First-principles data

crystal & case & method & remark & transition level above valence band of ZnO (+2/+1) [eV] & transition level above valence band of ZnO (+1/0) [eV] \\
\hline
Zn vacancy with added H near the interface of amorphous Al2O3 on ZnO(11-20) & 2.3 Å into the ZnO from interface 1 & DFT (r2SCAN) & one site in one model; one charge is only metastable; the same calculation in HSE06 missed its lab check & -0.28 & -0.29 \\